DFT results

[HSE06 hybrid DFT] LiZn₂InTe₄ (lithium zinc indium telluride) (space group I-42m): theoretical direct band gap = 2.26 eV, theoretical band gap including spin-orbit coupling = 1.95 eV
[HSE06 hybrid DFT] famatinite Cu3SbS4 (space group I-42m): theoretical direct band gap = 0.43 eV, theoretical band gap including spin-orbit coupling = 0.42 eV [experimental value: band gap = 0.74 eV (famatinite, 298 K)]
[HSE06 hybrid DFT] InMgAsTe (space group P3m1): theoretical direct band gap = 0.60 eV, theoretical band gap including spin-orbit coupling = 0.48 eV
[HSE06 hybrid DFT] Ca₃Mg₃Al₁₀Te₂₀ (calcium magnesium aluminum telluride) (space group R3): theoretical direct band gap = 2.26 eV
[HSE06+D3] MgS (magnesium sulfide) (space group R3m): theoretical direct band gap = 4.50 eV, crystallographic density Dx = 2.77 g/cm^3, decomposition energy (negative if stable) = 60 meV atom⁻¹ [experimental value: MgS (Fm-3m): density = 2.68 g/cm³ (pycnometry)]
[HSE06 hybrid DFT] Cs₂AgYF₆ (cesium silver yttrium fluoride) (space group Fm-3m): theoretical direct band gap = 5.56 eV
[HSE06 hybrid DFT] MgYLa₂O₅Cl (space group Pcca): theoretical direct band gap = 4.93 eV
[HSE06 hybrid DFT] Mg₂Sr₂NaO₂F₅ (space group I4/mmm): theoretical direct band gap = 5.74 eV
[HSE06 hybrid DFT] Ag₁₅Li₃IBr₁₇ (space group P31m): theoretical direct band gap = 1.78 eV
[HSE06 hybrid DFT] Be₄TiN₄ (beryllium titanium nitride) (space group C2/c): theoretical direct band gap = 2.79 eV
[HSE06 hybrid DFT] YInTe₂ (yttrium indium telluride) (space group R-3m): theoretical direct band gap = 1.24 eV
[HSE06 hybrid DFT] NaMg₆AlGe₃O₁₄HF (space group P-1): theoretical direct band gap = 4.86 eV
[HSE06 hybrid DFT] InS (space group Pbca): theoretical direct band gap = 2.65 eV [experimental value: InS (β, orthorhombic): smallest direct gap = 2.58 eV]
[HSE06 hybrid DFT] Be2Si3CN4 (space group Cmc21): theoretical direct band gap = 5.20 eV, crystallographic density Dx = 3.26 g/cm^3, decomposition energy (negative if stable) = 37 meV atom⁻¹
[HSE06 hybrid DFT] Mg₂Cu₂Li₂PH₄Cl₉ (space group P1): theoretical direct band gap = 4.17 eV
[HSE06 hybrid DFT] HfZr₂O₆ (hafnium zirconium oxide) (space group P2₁/c): theoretical direct band gap = 5.28 eV
[HSE06 hybrid DFT] ordered Mg₀.₇₅Cd₀.₂₅S (space group Cmmm): theoretical direct band gap = 2.74 eV
[HSE06 hybrid DFT] Li2Ba2(O2)3 (space group P-1): theoretical direct band gap = 4.59 eV, theoretical band gap including spin-orbit coupling = 4.59 eV
[r2SCAN+rVV10] Tl₄TiO₄ (thallium titanium oxide) (space group I4₁/a): theoretical direct band gap = 2.61 eV
[HSE06 hybrid DFT] LiMgCoO3 (space group C2/m): theoretical direct band gap = 4.41 eV
[HSE06 hybrid DFT] MgCrO₄ (magnesium chromium oxide) (space group P3₁21): theoretical direct band gap = 4.39 eV
[HSE06 hybrid DFT] FeS₂C₂N₂ (space group C2/m): theoretical direct band gap = 2.97 eV
[r2SCANh] Sc6WN8 (space group Fm-3m): theoretical direct band gap = 1.33 eV, crystallographic density Dx = 5.31 g/cm^3, decomposition energy (negative if stable) = 42 meV atom⁻¹
[HSE06 hybrid DFT] ordered Hf₀.₇₅Zr₀.₂₅O₂ (space group P-1): theoretical direct band gap = 5.58 eV, theoretical band gap including spin-orbit coupling = 5.51 eV